DFT results

Li_Si in β-silicon nitride was studied in DD-RSH-CAM, where its d_min(Li–N), q = +3 equals 2.08 Å, its off-centre displacement of the Li atom at charge +3 equals 2.58 Å, its d_min(Li–N), q = 0 equals 1.85 Å, its off-centre displacement of the Li atom at charge 0 equals 0.05 Å, its d_min(Li–N), q = -1 equals 1.86 Å and its off-centre displacement of the Li atom at charge -1 equals 0.08 Å.
Within DFT-HSE06, interstitial Li in wurtzite AlN in P63mc is found to have a d_min(Li–N), q = +1 of 1.93 Å.
Within DFT-HSE06, Li_i in InAl7N8 in Cm (an ordered alloy) is found to have a d_min(Li–N), q = +1 of 1.87 Å.